r2SCAN gives Y on B's site in cubic BAs (F-43m) (neutral, Y relaxed off the site, like an interstitial beside a vacancy) a displacement of Y from the lattice site of 1.01 Å.